Q: What does HSE06 ΔSCF give for a Si atom (bonded to 1 H at 1.48 Å and 3 Si at 2.32 to 2.33 Å; bonded to the added H; 2.0 Å into the Si from the interface) at a Si vacancy with added 2 H (charge 0; 3.4 Å into the Si from the interface) in a stack of SiO₂ on (001) silicon (model 3) (remark: atoms' shifts narrowly missed their lab check; one small model of the interface; the frozen core made Si's shifts 12% too large in test molecules)?
A: The ΔBE (Si 2p, same atom, with defect minus without) is 0.00 eV.